When orthorhombic Ag6Au5Sn(001) (Immm, #71) (t_film = 18.4 Å) is calculated with r2SCAN+SOC (remark: doubtful: it includes the strain energy of another functional's geometry), the surface energy is 1.10 J/m2.
When W3MoSSe7 (Cm) is calculated with MS-B86bl, the theoretical widest gap near the Fermi level is 1.069 eV and the theoretical gap between filled and empty levels is 1.069 eV.